Calculated properties

In the lab, B2Zr (P6/mmm) shows a formation enthalpy of -323 kJ/mol (298 K). According to DFT (r2SCAN), AlB2-type B2Zr has a formation energy of -1.07 eV/atom.
According to DFT-PBE, AlGaP2 (space group F-43m) has a formation energy of -0.53 eV/atom.
At the PET-MAD-S 1.6 (machine-learned potential) level, ordered Mg0.5Hg0.5Te (space group Imma, no. 74) shows a formation energy of -0.50 eV/atom.
At the MACE-MPA-0+D3(BJ) (machine-learned potential) level, YSc4N5 (space group R-3m) shows a formation energy of -2.04 eV/atom.